Computed values

* ZnO, substitutional gallium impurity at the zinc site, +1 charge state, 1 × 10²⁰ defects per cm³, excluding phonon scattering by free carriers: PBEsol (partly with r²SCAN force constants) + T-matrix and Boltzmann transport (remark: the same calculation in r2SCAN missed its lab check on dopants that give free carriers; the defect's scattering is probably a little low) mean phonon-defect scattering rate τ⁻¹ at 1.5 THz from the force-constant perturbation VK alone 0.53 ns⁻¹, mean phonon-defect scattering rate τ⁻¹ at 2 THz from the force-constant perturbation VK alone 1.6 ns⁻¹, mean phonon-defect scattering rate τ⁻¹ at 3 THz from the force-constant perturbation VK alone 12 ns⁻¹, mean phonon-defect scattering rate τ⁻¹ at 4 THz from the force-constant perturbation VK alone 18 ns⁻¹